Simulation summary

Formula  Case  Theory  Remark  Result
Si-H-terminated α-cristobalite SiO2(101) (4.9 groups/nm²)  reaction Si-H* + Hf(MeCp)2Me(OMe) → Si-Hf(MeCp)2(OMe)* + CH4 (Hf(MeCp)2Me(OMe) = methoxo(methyl)bis(methylcyclopentadienyl)hafnium), 1.63 nm² cell  r2SCAN+rVV10  this method missed its lab check on barriers  transition-state energy relative to the adsorbed state 1.74 eV; ΔE‡ relative to the separated reactants 1.14 eV
amorphous TiO2 with 4.1 OH per nm², carrying the product of O-H* + Ru(chd)(CO)3 → O-Ru(CO)3(chd·H)*  reaction Ru(CO)3(chd·H)* + H2 → Ru(CO)2(chd·H)(H2)* + CO, 1.46 nm² cell  HSE06-D3(BJ)//r2SCAN+rVV10  not checked against measurements; a lower path may exist; one patch of a glass that a learned potential made; the ligand could probably leave far faster unaided  transition-state energy relative to the adsorbed state 1.30 eV; ΔE‡ relative to the separated reactants 1.15 eV
amorphous Si3N4 with 4.3 NH2 and 4.3 NH per nm², carrying the product of N-H* + MoCp2H2 → N-MoH2(C5H5)* + CpH  reaction MoH2(C5H5)* + H2 → MoH3* + CpH, 1.16 nm² cell  r2SCAN+rVV10  not checked against measurements; a lower path may exist; includes a rearrangement of the surface; its edge-sharing tetrahedra may be unusually reactive; one patch of a glass that a learned potential made; the slab has a lower form  transition-state energy relative to the adsorbed state 0.61 eV
clean Cu(111) surface  reaction 2 PC8H18O3* → PC8H18O2* + PC8H17O3* + HO* at a full inhibitor layer of octylphosphonic acid (bound by OctPO3H2 → PC8H18O3* + ½ H2; 5.4 per nm²), 1.48 nm² cell  optB88-vdW//r2SCAN+rVV10  r2SCAN+rVV10 missed its lab check on layers' densities and losses; a lower path may exist; other bonds change too  energy barrier 2.68 eV
bare amorphous HfO2  reaction Ru(tmm)(CO)3 → Ru(tmm)(CO)2* + CO (Ru(tmm)(CO)3 = tricarbonyl(trimethylenemethane)ruthenium), 1.19 nm² cell  optB88-vdW//r2SCAN+rVV10  r2SCAN+rVV10 missed its lab check on barriers; one patch of a glass that a learned potential made; the adsorbed molecule has a nearly broken bond  transition-state energy relative to the adsorbed state 1.24 eV
Si(110) surface with each topmost Si atom capped by one hydrogen atom  reaction Si-H* + Hf(MeCp)2Me(OMe) → Si-Me* + HfH(MeCp)2(OMe) (Hf(MeCp)2Me(OMe) = methoxo(methyl)bis(methylcyclopentadienyl)hafnium), 1.25 nm² cell  HSE06-D3(BJ)//r2SCAN+rVV10  r2SCAN+rVV10 missed its lab check on barriers  transition-state energy relative to the adsorbed state 1.99 eV; ΔE‡ relative to the separated reactants 1.27 eV
a-InGaZnO4 slab with 6.9 surface OH per nm²  reaction O-H* + Hf(OtBu)4 → O-Hf(OtBu)3* + tBuOH (Hf(OtBu)4 = tetrakis(tert-butoxo)hafnium), 2.33 nm² cell  HSE06-D3(BJ)//r2SCAN+rVV10  r2SCAN+rVV10 missed its lab check on barriers; includes a rearrangement of the surface; one patch of a glass that a learned potential made; the adsorbed molecule has a nearly broken bond; the slab has a lower form  transition-state energy relative to the adsorbed state 0.30 eV
a-MoO3 with 4.1 OH/nm² (Mo native oxide model)  reaction O-H* + Ru(PhEt)(Et-chd) → O-Ru(PhEt)(Et-chd·H)* (Ru(PhEt)(Et-chd) = (1-ethyl-1,4-cyclohexadiene)(ethylbenzene)ruthenium), 1.46 nm² cell  optB88-vdW//r2SCAN+rVV10  r2SCAN+rVV10 missed its lab check on barriers; a lower path may exist; from a constrained structure, not a true saddle; one patch of a glass that a learned potential made  transition-state energy relative to the adsorbed state 1.66 eV; ΔE‡ relative to the separated reactants -0.73 eV
clean TiN(100) surface  reaction Mo(cht)(CO)3 → C10H7MoO3* + H* (by C-H scission, on the surface's metal atoms; Mo(cht)(CO)3 = tricarbonyl(cycloheptatriene)molybdenum) at a full inhibitor layer of ethanol (bound by EtOH → C2H5O* + ½ H2; 6.7 per nm²), 1.78 nm² cell  r2SCAN+rVV10  not checked against measurements; from a constrained structure, not a true saddle; its electronic state is in doubt; other bonds change too  transition-state energy relative to the adsorbed state 2.94 eV
amorphous WO3 with 4.1 OH/nm² (native-oxide model for W) after O-H* + MoOCl4 → O-MoOCl3* + HCl  reaction MoOCl3* + H2 → MoHOCl2* + HCl, 1.46 nm² cell  HSE06-D3(BJ)//r2SCAN+rVV10  not checked against measurements; one patch of a glass that a learned potential made; the precursor's own reaction is doubtful; the reference surface relaxed to a lower form  transition-state energy relative to the adsorbed state 1.34 eV; ΔE‡ relative to the separated reactants 1.21 eV; adsorbed-product state energy with respect to the isolated reactants 0.52 eV; overall energy change of reaction from isolated reactants to isolated products 0.86 eV; product desorption energy 0.35 eV
(0001)-oriented 4H-SiC whose topmost Si atoms each carry one OH  reaction O-H* + Hf(OtBu)4 → O-Hf(OtBu)3* + tBuOH (Hf(OtBu)4 = tetrakis(tert-butoxo)hafnium), 1.80 nm² cell  r2SCAN+rVV10  this method missed its lab check on barriers; on the hexagonally stacked one of this polytype's two terraces  transition-state energy relative to the adsorbed state 0.51 eV; ΔE‡ relative to the separated reactants -0.37 eV
wurtzite CoO(0001) with 5.7 bridging OH per nm² (a model of cobalt's native oxide)  reaction Si(nPr)(OMe)3 → Si(nPr)(OMe)2* + OMe* (Si(nPr)(OMe)3 = trimethoxy(propyl)silane), 1.40 nm² cell  r2SCAN+rVV10  this method missed its lab check on barriers; a higher saddle may lie on the way; a lower path may exist; includes a rearrangement of the surface  transition-state energy relative to the adsorbed state 0.65 eV